Simulation summary

crystal  space group  theory  volume [Å³ per atom]
NbZn<sub>2</sub>Ga  I4/mmm, #139  r2SCAN meta-GGA  15.6
IrGaSi  F-43m, #216  DFT (PBE)  16.5